DFT results

[r²SCAN on HSE06 geometries] rutile TiO2 (P42/mnm), Al on Ti's site next to a vacancy of O, charge 0, spin 1/2, about C1 symmetry, nucleus: Ti with 6 O at 1.86 to 2.04 Å, 2.8 Å from the atom with the most spin: N↑ − N↓ in the atom's Voronoi cell = 0.187 electrons
[binary-encounter-Bethe (BEB) theory on Hartree-Fock orbitals with an ωB97M-V threshold] gaseous TaOI2, name: diiodooxotantalum (remark: not checked against measurements; Hartree-Fock's electronic state may differ from DFT's): rate coefficient for ionization by electron impact (Maxwell–Boltzmann distribution, k_BT_e = 2 eV) = 5.6e-16 m³/s, rate coefficient for ionization by electron impact (Maxwell–Boltzmann distribution, k_BT_e = 3 eV) = 4.4e-15 m³/s, rate coefficient for ionization by electron impact (Maxwell–Boltzmann distribution, k_BT_e = 5 eV) = 2.7e-14 m³/s, rate coefficient for ionization by electron impact (Maxwell–Boltzmann distribution, k_BT_e = 10 eV) = 1.2e-13 m³/s
[RPBE] C substituting for Si at the coincidence interface of tetragonal MoSi2(110) with Si-terminated 3C-SiC(111), 0.71 nm² of interface per solute atom, surface cell ratio 4:9, relative rotation 0.1°, residual SiC strain -2% / -2.3% (remark: the same calculation in r2SCAN missed its lab check; an idealized interface, with no sites tried inside the SiC; a lower, rearranged form isn't counted; includes a transfer of charge that parted faces wouldn't have): Δ(2γ_int) per solute atom in the Rice-Wang model, solute on the SiC fracture surface (negative = embrittling) = -0.38 eV
[r²SCAN-D4//ωB97X-D3(BJ)] gas-phase ion-pair formation e⁻ + CoCl2(OMe2) → CoCl2⁻ + Me2O⁺ + e⁻ (remark: not checked against measurements): thermodynamic threshold (T = 0 K) = 7.77 eV
[r2SCAN meta-GGA] amorphous phase of InGaZnO₄ (270 K/ps quench), O atom (bonded to 2 In, 1 Ga and 1 Zn; to 2 In and 1 Ga without the defect; 3.47 Å from the defect) at interstitial H (charge -1; as a hydroxyl; nearest metals Zn at 2.4 Å, Ga at 2.4 Å, Ga at 2.8 Å, Ga at 3.4 Å and Ga at 3.6 Å) (remark: such values missed their lab check; a learned potential made the glass; metals trap two of the electrons, and in HSE06 such forms are almost never as stable as charge +1; includes a lasting rearrangement of the glass): C_Q (e²qQ/h) of ¹⁷O = 4.17 MHz, electric field gradient asymmetry parameter = 0.57
[r²SCAN on r²SCAN+rVV10 geometries] a-SiCN:H (21 at.% H, Si₄₆N₃₂C₂₆H₂₈), one H2 molecule (remark: not checked against measurements; the glass is a bond-switching model; for the intact gas, which may also react with the glass): median over 5 cells of the minimum solution energy (relative to the free gas, negative if bound) = -0.05 eV
[HSE06 ΔSCF on r²SCAN+rVV10 geometries] amorphous Al₂O₃ with 7.2 OH groups/nm², O atom (bonded to C, and to Al of the surface) of intact adsorbed HCHO, adsorbate coverage of 0.90 per nm² (remark: one small patch, and a learned potential made the glass; the surface is metastable, as it has a lower form; at best metastable, as a reacted form is lower; less sure, as electrons probably drifted into a level that the hole pulls down): O 1s BE (vs. E_vac of the adsorbate-free surface, one-point calibration to experiment) = 539.36 eV, ΔBE(O 1s) vs. the substrate peak = 3.37 eV
[DLPNO-CCSD(T)/CBS//B3LYP-D4 plus ωB97M-V/SMD solvation] H₃O⁺-mediated Si–N bond hydrolysis in Si(OH)₃–NHCH₃ (SiCN cluster model) in aqueous solution, 3 additional explicit water molecules, 1 M etchant, associative pathway, not the lowest path found (remark: this method missed its lab check; ωB97M-V's Si-N barriers are far below those from measured etch rates): overall free-energy barrier ΔG‡ (25 °C, largest climb from the reactants or any earlier minimum) = 44.0 kJ/mol
[B2GP-PLYP-D3(BJ)//ωB97X-D3(BJ)] O⁺ fragment ion production via e⁻ + RuOCl₃ → RuCl₃ + O⁺ + 2e⁻ in the gas phase (remark: not checked against measurements): thermodynamic threshold (T = 0 K) = 18.23 eV
[r2SCAN meta-GGA] baddeleyite-type HfO₂, Ti at an interstitial site, q = +4 (remark: such values missed their lab check): oxygen 1s initial-state core-level shift (CLS) in binding energy with respect to the pristine crystal, for the one atom with the lower value among 2 inequivalent types 3.0 Å from the center of the defect = 0.81 eV, O 1s BE shift vs. defect-free bulk in the initial-state approximation (single atom 3.0 Å from the defect centre, higher-valued of 2 environments at this distance) = 0.88 eV, O 1s binding energy shift relative to defect-free bulk in the initial-state approximation (single atom 3.3 Å from the defect centre) = 0.79 eV, O 1s binding energy shift relative to defect-free bulk in the initial-state approximation (single atom 3.4 Å from the defect centre) = 0.80 eV, O 1s binding energy shift relative to defect-free bulk in the initial-state approximation (single atom 3.8 Å from the defect centre) = 1.23 eV, O 1s binding energy shift relative to defect-free bulk in the initial-state approximation (single atom 3.9 Å from the defect centre) = 1.21 eV
[r2SCAN meta-GGA] ZnO, Sb substitutional on Zn, q = +1: mean Bader charge per atom for 2 Zn atoms lying 3.5 Å from the defect center = 1.27 e
[HSE06-D3(BJ)//r²SCAN+rVV10] β-phase ZrF₄(100), reaction Zr(acac)4* → Zr vacancy + Zr(acac)4(g) at a top Zr atom (originally bonded to 6 F), 1.54 nm² supercell (remark: not checked against measurements; a state may be metastable; crowded by its periodic images): desorption energy of the etching product = 3.55 eV
[scalar-relativistic r²SCAN] isolated system of one neutral aluminum atom and one neutral bismuth atom, lowest-lying state found, rV(r)/(Z_1Z_2) in atomic units (remark: not checked against measurements; lacks spin-orbit coupling, which matters here): screening function at an interatomic distance of 1.6 Å = 0.00117, screening function at an interatomic distance of 1.8 Å = 0.000484, screening function at an interatomic distance of 2 Å = 0.000107, screening function at an interatomic distance of 2.2 Å = -0.000115, screening function at an interatomic distance of 2.4 Å = -0.000242
[HSE06 (relaxed in HSE06)] amorphous indium gallium oxide (1:5 In:Ga) with one O replaced by F, at an O site with original Ga–O bond lengths of 1.80, 1.85 and 1.95 Å, EF at the CBM, referenced to ½F₂ and ½O₂ (remark: a learned potential made the glass; not checked against measurements; one site in one model): energy required to form the defect in charge state +1 = 0.08 eV, energy required to form the defect in charge state -1 = 0.21 eV
[CCSD(T)//ωB97X-D3(BJ)] dissociative ionization of gas-phase SiO(OH) by electron impact to give Si(OH)⁺ + O + 2e⁻ (remark: not checked against measurements): thermodynamic threshold (T = 0 K) = 12.28 eV
[rev-vdW-DF2//r²SCAN+rVV10] Mo(110) whose terrace holds 0.9 F atoms per nm², etch step *MoO2F + *F → MoO2F2(g) (the Mo is an adatom, and takes F from the terrace), 1.12 nm² supercell (remark: not checked against measurements): barrier height = 0.70 eV, reverse activation energy from the adsorbed products = 0.16 eV, overall activation barrier including product desorption (maximum energy increase from any state to a subsequent one) = 4.29 eV